Sr2RhAuN (space group P4/mmm), As substituting for N, 1 in 6 by DFT (r2SCAN) => a-axis length 5.463 Å, cell parameter along the c axis 3.903 Å, average distance from the impurity site to the 2 nearest atoms 2.290 Å, ΔV/V (per-atom volumes) 6.423 %
HfZr3S4Se4 (space group P3m1, No. 156), neutral sulfur vacancy (next to 1 Hf and 2 Zr), 36-atom host supercell, chemical potentials taken from the elemental phases by r²SCAN+SOC (remark: doubtful: it includes the strain energy of another functional's geometry) => formation enthalpy 3.73 eV
SrPt2As2 (space group P21/c), (010) surface, 6.7 Å film by DFT (r2SCAN) => workfunction 3.93 eV
(11-20) CdIn4P4Se surface (space group R3m, No. 160), 8.4 Å thick film by hybrid DFT (HSE06) => IP 5.73 eV
Mg3Y3AuAgCu (space group P3, No. 143) by HISS => near-Fermi-level density of states (DOS, window half-width ≈ 0.4 eV) 0.638 states/eV per atom
Sc2SiS, thin film exposing the (11-20) face, ~7 Å thick ({110} of the parent cubic lattice), outermost Sc replaced by Y by mTASK (remark: doubtful) => near-Fermi-level density of states (DOS, window half-width ≈ 0.2 eV) 0.245 states/eV per atom
tungsten arsenide WAs2 (space group C2/m, No. 12), chlorine-for-arsenic substitution (8-fold site), 1 out of 24 by r²SCAN-L => near-Fermi-level density of states (DOS, window half-width ≈ 0.4 eV) 0.411 states/eV per atom
yttrium cobalt gallium germanide Y2Co4GaGe3 (space group C222, No. 21), tin-for-germanium substitution (4-fold site), 1 out of 9 by DFT (LDA) (remark: doubtful: it includes the strain energy of another functional's geometry) => substitution energy 0.70 eV
Cu5Si2S7 (space group P1, No. 1), silver-for-copper substitution (site 3 of 3), 1 out of 10 by vdW-DF2 => near-Fermi-level density of states (DOS, window half-width ≈ 0.4 eV) 0.431 states/eV per atom
Nb2Co3Sn, (10-10) film, about 9 Å thick (on the ordered crystal's own axes) by BEEF-vdW => workfunction 4.42 eV
LaYAgAl (space group P4mm), Pb substituting for Al, 1 in 8 by DFT (LDA) => near-Fermi-level density of states (DOS, window half-width ≈ 0.4 eV) 0.730 states/eV per atom
MgZn4Se4Te (space group Imm2), (010) surface, 8.2 Å film by hybrid DFT (HSE06) => computed minimum direct band gap 2.580 eV
ruthenium zinc tin germanide Ru4Zn2SnGe (space group P4/mmm, No. 123), neutral zinc vacancy (14-fold site), 32-atom host supercell, chemical potentials taken from the elemental phases by DFT-PBEsol => formation enthalpy 2.02 eV
Au2Ag7InSn2 (space group Amm2), neutral Ag vacancy (next to 8 Ag and 4 Au), 36-atom cell, from the pure elements by hybrid DFT (HSE06) (remark: doubtful: it includes the strain energy of another functional's geometry) => formation enthalpy 0.87 eV
V6FeIr intermetallic (space group Pm-3, No. 200), aluminum-for-iron substitution, 1 out of 4 by DFT-PBEsol => near-Fermi-level density of states (DOS, window half-width ≈ 0.4 eV) 0.874 states/eV per atom
Ni2AuSn4 intermetallic (space group R-3m, No. 166) by r²SCAN+SOC => near-Fermi-level density of states (DOS, window half-width ≈ 0.4 eV) 0.345 states/eV per atom
AuInBi intermetallic (space group C2/m, No. 12), arsenic-for-bismuth substitution, 1 out of 8 by r²SCAN-L (remark: doubtful: it includes the strain energy of another functional's geometry) => substitution energy 0.46 eV
titanium vanadium nitride TiVN2 (space group P4/mmm, No. 123) by optPBE-vdW => near-Fermi-level density of states (DOS, window half-width ≈ 0.4 eV) 0.712 states/eV per atom, Voigt–Reuss–Hill shear modulus 168.5 GPa, VRH Young's modulus 423.3 GPa, energy relative to the composition-weighted average of TiN and VN in their Fm-3m forms 6.339 meV/atom, Voigt-Reuss-Hill Poisson ratio ν_VRH 0.256, longitudinal wave speed cL in a polycrystal 9.497 km s⁻¹
Ca4Mg2Co3Rh intermetallic (space group C2, No. 5) by DFT-PBEsol => bulk elastic modulus 59 GPa
Mn2Co8Al3In3 intermetallic (space group Pm, No. 6) by DFT (r2SCAN) => mean interatomic distance between indium and its 8 nearest neighbouring atoms 2.596 Å, mean interatomic distance between aluminum and its 8 nearest neighbouring atoms 2.542 Å
Na4In4AsP3 (space group P1, No. 1) by DFT (r2SCAN) => heat of formation -0.46 eV/atom
(010) Sn2Ge3Se4Te surface (space group Cm, No. 8), 6.1 Å thick film by HISS+SOC => computed minimum direct band gap 1.424 eV
HoTl3 intermetallic (space group Pm-3m, No. 221) by DFT-PBEsol => computed bandgap energy 0.00 eV
Ga8PAs7 (space group R3), Ge substituting for Ga (site 2 of 4), 1 in 16 by r²SCAN+D3(BJ)-ATM => maximum spin magnetic moment on a single atom 0.100 μ_B
LiZrPdIn intermetallic (space group F-43m, No. 216), lead-for-indium substitution, 1 out of 8 by AM05 (remark: doubtful: it includes the strain energy of another functional's geometry) => substitution energy 0.81 eV
YbGa2Al2 intermetallic (space group I4/mmm, No. 139), neutral gallium vacancy, 25-atom host supercell by hybrid DFT (HSE06) => near-Fermi-level density of states (DOS, window half-width ≈ 0.4 eV) 0.235 states/eV per atom
TiAu2Cu intermetallic (space group P4/mmm, No. 123), (110) surface plane, 6.3 Å thick film by BEEF-vdW (remark: doubtful: it includes the strain energy of another functional's geometry) => surface energy σ 1.20 J m-2
RhCo7 (space group P-6m2), Al substituting for Co (site 1 of 3), 1 in 21 by DFT (r2SCAN) (remark: doubtful: it includes the strain energy of another functional's geometry) => substitution energy -0.64 eV
Ge3C (space group Imm2, No. 44) by PET-OMat-S (machine-learned potential) => bulk elastic modulus 68 GPa
lead tantalum oxide Pb2Ta2O7 (space group C2/m, No. 12) by WC => directionally averaged hole effective mass (harmonic mean) 0.806 m_0
CoAg3Al3 intermetallic (space group R3m, No. 160), neutral silver vacancy (site 1 of 3), 28-atom host supercell by DFT-PBEsol (remark: doubtful: the cells may differ in a second way, such as a distortion that only some of them made, so their differences needn't come from the stated change) => M_tot per cell 3.844 μ_B, maximum spin magnetic moment on a single atom 1.073 μ_B
Ni3In (space group P63/mmc) by optB88-vdW => net spin moment 0.11 Bohr magnetons per atom